DFT results

- monoclinic La2Be2O5 (lanthanum beryllate) [C2/c]: DFT-PBEsol magnetization M 0.0 Bohr magnetons per atom
- cubic intermetallic LiIrGa2 [Fm-3m]: r2SCAN+rVV10 magnetization M 0.0 Bohr magnetons per atom
- rhombohedral intermetallic Ho2Rh3In [R-3m]: DFT-r2SCAN (remark: 4f moments left out) magnetization M 0.0 Bohr magnetons per atom
- hexagonal gadolinium cobalt boride (GdCo4B) [P6/mmm]: DFT-r2SCAN magnetization M 0.4 Bohr magnetons per atom [experiment: saturation moment per atom = 0.533 μB]
- orthorhombic scandium hafnium nitride (Sc3HfN4) [Cmmm]: DFT-r2SCAN magnetization M 0.0 Bohr magnetons per atom
- rhombohedral intermetallic Na2Pd3Tl [R-3m]: DFT-r2SCAN magnetization M 0.0 Bohr magnetons per atom
- triclinic barium strontium tungsten nitride (Ba7SrW8N24) [P1]: DFT-HSE06 magnetization M 0.0 Bohr magnetons per atom
- tetragonal ZrNiBC [P4/nmm]: DFT-r2SCAN magnetization M 0.0 Bohr magnetons per atom
- tetragonal lithium cobalt arsenide (LiCoAs) [P4/nmm]: DFT-PBEsol magnetization M 0.0 Bohr magnetons per atom
- monoclinic calcium mercury niobium oxide (Ca7HgNb16O32) [Cm]: r2SCANh magnetization M 0.0 Bohr magnetons per atom
- cubic Os (osmium) [Fm-3m]: DFT-r2SCAN magnetization M 0.0 Bohr magnetons per atom
- orthorhombic intermetallic Ca2MgPd2 [Immm]: DFT-r2SCAN magnetization M 0.0 Bohr magnetons per atom
- cubic scandium nickel silicide (Sc2NiSi) [Fm-3m]: r2SCAN+rVV10 magnetization M 0.0 Bohr magnetons per atom
- trigonal erbium copper selenide (ErCu3Se3) [P-31m]: DFT-r2SCAN (remark: 4f moments left out) magnetization M 0.0 Bohr magnetons per atom
- SbTe [P-3m1]: rev-vdW-DF2 magnetization M 0.0 Bohr magnetons per atom
- monoclinic intermetallic Ni3Sn4 [C2/m]: DFT-PBEsol magnetization M 0.0 Bohr magnetons per atom